DFT results

1. BN(110) (F-43m) on a C(110) (Fd-3m) substrate, fit 2: r²SCAN+rVV10 with HSE06 band edges (remark: this method missed its lab check) band offset CBM(BN) − CBM(C) -1.08 eV
2. Ni2In3(0001) (P-3m1)/MoO3(100) (Pnma) interface: r²SCAN+rVV10 shortest film–substrate distance 1.97 Å, interface dipole potential step ΔV -2.25 eV
3. TiN(001) on ZrO2(001) (tetragonal zirconia structure): r²SCAN+rVV10 with HSE06 band edges electron injection barrier 1.13 eV [experiment: TiN on ZrO2: Schottky barrier for electrons = 2 eV (film, in ZrO2/SrO/ZrO2 capacitor stack, approximate, internal photoemission)]
4. Rh2Si/InAs(001) contact: r²SCAN with HSE06 band edges (remark: this method failed a lab check: a barrier's change between two contacts on one III–V crystal; this method failed a lab check: a barrier's change between two nitrides or other such compounds on Si or Ge) electron injection barrier -0.26 eV, hole injection barrier 0.51 eV